| Compound | Method | Remark | Work of separation [J/m²] |
|---|---|---|---|
| P4₂/nmc HfO₂(100) with a P4₂/mnm IrO₂(100) overlayer | r²SCAN+rVV10 | this method failed a lab check: work of separation | 2.21 |